[SG4] Ga5P2AsSb2 (space group Imm2), (010) surface, 8.1 Å film: IP = 4.52 eV
[HSE03] Pd4YZn8 (space group C2/m, No. 12), neutral Zn antisite on the Pd site, 26-atom cell: average DOS within approximately ±0.4 eV of the Fermi level = 0.379 states/eV per atom
[DFT (PBEsol)] ClHORb2 (space group P21/m, No. 11): lowest zone-centre optic mode frequency (negative when imaginary) = 38.83 1/cm, mean electronic dielectric constant ε∞ = 2.497, static refractive index n(0) averaged over directions = 1.580
[DFT (PBEsol)] Ga2Hf5Sb (space group Fmmm, No. 69): average DOS within approximately ±0.4 eV of the Fermi level = 0.960 states/eV per atom